First-principles data

Crystal; Case; Theory; Remark; Log10 of the forward rate constant in s⁻¹ (200 °C); Log10 of the forward rate constant in s⁻¹ (300 °C); Log10 of the forward rate constant in s⁻¹ (400 °C); Log10 of the backward rate constant in s⁻¹ (300 °C, per site at unit coverages); Log10 of the reaction probability per collision from the gas (300 °C, if the layer doesn't block it)
reaction SiH3CH3* → SiH2CH3* + H* on Si-terminated tetragonal MoSi2(112) precovered with 3.6 (Cp) per nm²; in-plane cell area 1.65 nm²; harmonic transition-state theory on rev-vdW-DF2; "this method missed its lab check on clean surfaces' barriers; the layer rearranges into a higher form than its reference, and a lower one may exist; the search may have missed a lower arrangement of the layer"; 0.2; 2.1; 3.5; 3.7; -10.8